Computed values

GGA-PBEsol predicts that a Cu-on-Co substitution (Cu_Co) in rutile CoF2 (under -1.6% of biaxial strain in the (001) plane, 1 in 8) has a ΔE_sub of 0.23 eV.

r²SCAN predicts that a S-on-Se substitution (S_Se) in CrNiSe2 (space group P-3m1) (1 in 18) (remark: doubtful: it includes the strain energy of another functional's geometry) has a ΔE_sub of -0.16 eV.

SevenNet-0 (machine-learned potential) predicts that a Zn-on-Al substitution (Zn_Al) in ScAlIn2O6 (space group R3) (1 in 4) has a ΔE_sub of 4.95 eV.

GGA-PBE gives an Ag-on-Ti substitution (Ag_Ti) in TiSi2O6 (space group C2) (1 in 4) a ΔE_sub of 12.91 eV.

PET-MAD-S 1.6+D3(BJ) (machine-learned potential) predicts that a Ta-on-Hf substitution (Ta_Hf) in HfZr2Se6 (space group P-1) (1 in 4) has a ΔE_sub of 1.96 eV.

GGA-PBE gives a Cd-on-Au substitution (Cd_Au) in auricupride (AuCu3) (1 in 8) (remark: doubtful) a ΔE_sub of 0.53 eV.

GGA-PBEsol predicts that a N-on-C substitution (N_C) in Al2CS (space group R3m) (under -3.6% of biaxial strain in the (0001) plane (on the ordered crystal's own axes), 1 in 7) (remark: doubtful: it includes the strain energy of another functional's geometry) has a ΔE_sub of -2.37 eV.

SevenNet-l3i5 (machine-learned potential) predicts that P substituting for S (site 2 of 2) in BiNb2SbS4 (space group P-3m1) (1 in 16) has a ΔE_sub of 0.75 eV.

SevenNet-l3i5 (machine-learned potential) gives a Co-on-Ni substitution (Co_Ni) (9-fold site) in Ni2Al5 (space group P63/mmc) (1 in 8) a ΔE_sub of -0.18 eV.

GGA-PBE gives a Ge-on-Ga substitution (Ge_Ga) in In2GaAlSb4 (space group P1) (1 in 4) (remark: doubtful) a ΔE_sub of 0.87 eV.

PW91 predicts that a Pb-on-In substitution (Pb_In) (site 1 of 2) in In2Ga2Se3Te (space group P3m1) (1 in 8) (remark: doubtful: it includes the strain energy of another functional's geometry) has a ΔE_sub of 1.13 eV.

GGA-PBEsol predicts that a Ga-on-Ru substitution (Ga_Ru) in rutile-type RuO2 (1 in 8) has a ΔE_sub of -1.41 eV.

GGA-PBE gives a B-on-Si substitution (B_Si) (site 3 of 5) in ordered Si2.5Ge0.5C2 (space group Cm) (1 in 15) (remark: doubtful: it includes the strain energy of another functional's geometry) a ΔE_sub of -0.01 eV.

SevenNet-l3i5 (machine-learned potential) gives Cl substituting for S in W2STe3 (space group P3m1) (1 in 4) (remark: doubtful: it includes the strain energy of another functional's geometry) a ΔE_sub of 0.47 eV.

LDA predicts that a S-on-P substitution (S_P) in In3NPAs (space group P3m1) (1 in 4) has a ΔE_sub of -0.94 eV.

PET-OMAD-S (machine-learned potential) gives a Cl-on-S substitution (Cl_S) in HfSTe (space group P3m1) (1 in 9) (remark: doubtful: it includes the strain energy of another functional's geometry) a ΔE_sub of 0.11 eV.

PET-MAD-S 1.6 (machine-learned potential) predicts that a S-on-N substitution (S_N) in B1 ZrN (1 in 16) has a ΔE_sub of 2.08 eV.

GGA-PBEsol predicts that a Se-on-P substitution (Se_P) in ordered NbAs0.75P0.25 (space group Cm) (1 in 6) has a ΔE_sub of 0.57 eV.

AM05 gives a Si-on-Al substitution (Si_Al) in RhAl2 (space group Fm-3m) (1 in 16) (remark: doubtful) a ΔE_sub of -0.16 eV.

PET-OMat-S (machine-learned potential) predicts that Sb substituting for Se in Cd4S2TeSe (space group Pmm2) (1 in 4) has a ΔE_sub of 1.97 eV.

GGA-PBE gives a C-on-N substitution (C_N) (3-fold site) in Sr6GaN5 (space group P63/mcm) (1 in 10) a ΔE_sub of 2.88 eV.

GGA-PBE gives Sn substituting for Al in GaAl (space group R-3m) (1 in 16) (remark: doubtful) a ΔE_sub of 0.52 eV.

GGA-PBE predicts that a Ge-on-Si substitution (Ge_Si) (site 2 of 2) in TaTi3Si4 (space group Pmmm) (1 in 16) (remark: doubtful: it includes the strain energy of another functional's geometry) has a ΔE_sub of 0.32 eV.

GGA-PBEsol predicts that a Si-on-As substitution (Si_As) (next to 4 Al) in GaAl2PAs2 (space group P3m1) (1 in 8) has a ΔE_sub of 1.99 eV.